Simulation summary

Compound, Space group, Theory, Remark, Result
CdAg₄Sm, "F-43m, No. 216", DFT (r2SCAN), -, density 9.52 g/cm³; energy above competing phases -6 meV/atom; states at Fermi level 0.48 per eV per atom
Zn₂TeS, "P-4m2, No. 115", r²SCAN+rVV10, -, volume 23.5 Å³/atom
PdTa₄, "P4/nmm, No. 129", DFT (r2SCAN), -, density 15.87 g/cm³; energy above competing phases 6 meV/atom; cohesive energy 7.34 eV/atom; states at Fermi level 0.94 per eV per atom
SnCoDy, "Pnma, No. 62", DFT (PBEsol), 4f levels left out, calculated band gap 0.00 eV